Formula, Space group, Case, Method, Remark, Result
CaPdSeO6, P312, "(11-20) surface, 10.0 Å film", DFT-r2SCAN, -, ionization energy 6.51 eV
BaSrIn, -, "(110)-oriented slab, ~14 Å thick", DFT-HSE06, -, average DOS within approximately ±0.2 eV of the Fermi level 1.256 states/eV per atom
VHfTaC₃, I4mm, "(110) surface plane, t_film = 8.8 Å", r2SCAN+D3(BJ), -, calculated energy gap 0.00 eV
YAsO, Cm, -, DFT-HSE06, -, average DOS within approximately ±0.4 eV of the Fermi level 0.107 states/eV per atom
CaMg₁₁Pd, C2/m, "neutral Mg vacancy (next to 1 Ca, 12 Mg and 1 Pd), 52 atoms per supercell", DFT-PBEsol, -, average DOS within approximately ±0.4 eV of the Fermi level 0.492 states/eV per atom
Y6CuBi2, P31m, "Sn substituting for Bi, 1 in 6", r2SCAN+rVV10, -, average DOS within approximately ±0.4 eV of the Fermi level 0.680 states/eV per atom; near-E_F spin polarization 11.23 %; net magnetic moment of the simulation cell (spin only) 15.28 μ_B; largest on-site spin moment 0.539 μ_B
LaFeCoB2, I-4m2, "neutral Fe vacancy, 25-atom cell", r2SCAN+rVV10, -, average DOS within approximately ±0.4 eV of the Fermi level 0.561 states/eV per atom
Cs2MgCdSbAs, I212121, -, DFT-r2SCAN, -, bulk modulus 20 GPa
Cu17In2, R-3m, "Pd substituting for Cu (14-fold site), 1 in 34", DFT-r2SCAN, -, a-axis length 8.313 Å; unit-cell parameter c 12.39 Å; average nearest-neighbor distance at the 14-coordinate dopant site 2.724 Å; volume change per atom 0.511 %
Ga4Al2P3Sb3, P3m1, "Ge substituting for Ga (site 2 of 4), 1 in 12", r2SCAN+SOC, doubtful, energy of substitution 1.24 eV
Ga7AlP4As4, R3m, -, PET-OMat-S (machine-learned potential), -, bulk modulus 67 GPa
Cd₄HgS₂Se₃, Cm, -, DFT-r2SCAN, -, average distance from Se to its 4 nearest neighbors 2.655 Å
TiTe₂, P6₃mc, -, DFT (LDA), -, average DOS within approximately ±0.2 eV of the Fermi level 0.529 states/eV per atom
Zr₄PdAu, P4/mmm, "(110) surface plane, t_film = 7.0 Å", r2SCAN+D3(BJ)-ATM, -, average DOS within approximately ±0.2 eV of the Fermi level 1.449 states/eV per atom
Ca2Pd3, -, "(110) film, about 9 Å thick, with Sr for the outermost Ca", DFT-PBEsol, -, average DOS within approximately ±0.2 eV of the Fermi level 0.454 states/eV per atom
RbBeF₃, P2₁2₁2₁, "(001) surface plane, t_film = 12.5 Å", DFT-PBEsol, -, EA 0.78 eV
Cd4ZnS5, R3m, "(11-20) surface, 4.0 Å film", HISS, -, calculated smallest valence-to-conduction band gap at the same k-point 3.606 eV
Cs2TiF4Cl2, C2/m, "(010) surface, 6.9 Å film", DFT-HSE06, -, calculated smallest valence-to-conduction band gap at the same k-point 5.042 eV
Ga₅AlN₃As₃, P31m, -, DFT-r2SCAN, -, V/N 16.5 Å3/atom
Y₄C₂Te, P2₁/m, "P-for-Te substitution, 1/4 substitution", DFT-r2SCAN, -, energy of substitution -0.19 eV
Hf₄AuS₈, F4̄3m, "(001) surface plane, t_film = 5.2 Å", DFT-r2SCAN, -, electron work function 3.91 eV
BiScO3, R3c, -, DFT-r2SCAN, doubtful: it includes the strain energy of another functional's geometry, formation energy per atom -2.59 eV atom⁻¹
TiV₃In₂C₂, P3m1, "neutral vanadium vacancy (site 1 of 3), 32 atoms per supercell", BEEF-vdW, -, average DOS within approximately ±0.4 eV of the Fermi level 0.616 states/eV per atom
Hf₂SSe₃, P3m1, "Nb-for-Hf substitution (next to 3 S and 3 Se), 1/8 substitution", r2SCAN+D3(BJ), -, net magnetic moment of the simulation cell (spin only) 0.998 μ_B; largest on-site spin moment 0.663 μ_B